Computed values

Task: estimate the HSE06-D3(BJ)//r²SCAN+rVV10 result for the reaction Si(nBu)(OH)3 → C4H11O3Si* + H* (by O-H scission, opening one of the surface's Si-O bonds; Si(nBu)(OH)3 = butyltrihydroxysilane) on a-SiO2 (4.1 OH/nm²) (1.45 nm² cell) (remark: r2SCAN+rVV10 missed its lab check on barriers; one patch of a glass that a learned potential made; the slab has a lower form).
Answer: activation barrier (from the adsorbed state) 0.96 eV and transition-state energy (relative to the separated reactants) -0.51 eV

Q: What does r²SCAN+rVV10 give for the etch step (*Si)3SiH + MeOH(g) → (*Si)3Si(OCH3) + H2(g) (MeOH replacing H) on Si(111), with one H on each top Si atom (1.15 nm² cell) (remark: this method missed its lab check on barriers)?
A: The activation barrier (from the adsorbed state) is 1.46 eV, the transition-state energy (relative to the separated reactants) is 1.27 eV, the reverse barrier (from the adsorbed products) is 2.01 eV and the overall barrier (largest rise from any state to a later one, desorption included) is 1.46 eV.